First-principles data

reaction WH2Cp2(g) + 4 CH3OH(g) → W(s) + 5 C2H4(g) + 4 HCHO(g) / ωB97M(2) with measured sublimation enthalpies (remark: the same calculation in ωB97M-V missed its lab check) / reaction enthalpy at 298 K: 4.47 eV